{"compound": "LaSiP3", "space_group": "Pna21", "method": "HSE06", "calculated minimum vertical gap between the valence and conduction bands [eV]": 1.14, "calculated band-gap energy (incl. SOC) [eV]": 1.11}
{"compound": "TaCoIrZn", "space_group": "F-43m", "method": "r2SCAN", "Re(ε) at 633 nm": 16, "Im(ε) at 633 nm": 18}
{"compound": "Ag5Ge2O6", "space_group": "P-31m", "method": "r2SCAN", "small-sphere absorption in water over the 400–700 nm range [μm²/μm³]": 9.9, "small-sphere absorption in water over the 700–1350 nm range [μm²/μm³]": 11}
{"compound": "Hf2ZrSn", "space_group": "P4/mmm", "method": "r2SCAN", "bare Drude plasma energy [eV]": 3.81, "lowest of the three principal unscreened plasma energies [eV]": 3.74, "ħω of the lowest plasmon [eV]": 17.04, "−ε1/ε2 at 633 nm": 0.44, "solar absorptance of an opaque sample [%]": 40, "visible light transmittance of a 10 nm film [%]": 31}
{"compound": "(AsCl4)(AsF6)", "space_group": "P4/n", "method": "r2SCAN+rVV10", "energy above the convex hull [meV per atom]": 0.0, "E_coh [eV/atom]": 3.08, "ρ_calc [g/cm^3]": 3.02}
{"compound": "Sc5Si3", "space_group": "I4/mcm", "method": "r2SCAN", "Sc 3d electron count per atom (filled states)": 1.9, "normalized first moment of the occupied Sc 3d projected density of states about EF [eV]": -1.70, "Si 3p electron count per atom (filled states)": 3.4, "normalized first moment of the occupied Si 3p projected density of states about EF [eV]": -2.55}
{"compound": "MgFeSi4O10", "space_group": "P4/ncc", "method": "r2SCAN+U shifted to the HSE06 gap", "refractive index n (λ → ∞)": 1.62, "high-frequency dielectric constant": 2.61, "n(589 nm)": 1.63, "Δn (long-wavelength limit)": 0.011, "birefringence Δn at 589 nm": 0.012, "νd": 61}
{"compound": "LiBH4", "space_group": "Ama2", "method": "r2SCAN shifted to the HSE06 gap", "refractive index n (λ → ∞)": 1.57, "high-frequency dielectric constant": 2.47, "n(589 nm)": 1.59, "Δn (long-wavelength limit)": 0.003, "birefringence Δn at 589 nm": 0.003, "νd": 48}